Computed values

According to r2SCAN, an O atom (bonded to 2 In and 1 Ga; 2.80 Å from the defect) at an O vacancy holding one H (charge -1; as H on metal; the missing O was bonded to 2 Ga and 1 Zn; nearest metals In at 2.0 Å, In at 2.1 Å, In at 2.4 Å, Ga at 2.8 Å and Ga at 3.5 Å) in amorphous InGaZnO4 (remark: not checked against measurements; a learned potential made the glass; it may ionize in a larger cell; metals trap two of the electrons, and in HSE06 such forms are almost never as stable as charge +1; without the cell's charged background, about 0.2 eV higher per unit of positive charge; with the core hole its sign may differ) has an O 1s binding energy shift in the initial-state approximation, relative to the O mean in the pristine film of -0.32 eV and an initial-state O 1s core-level binding energy shift relative to the same atom in the defect-free structure of -0.25 eV.